Co4LiB4 (P4_2/n) was studied in r²SCAN, where its E_form equals -0.25 eV atom⁻¹.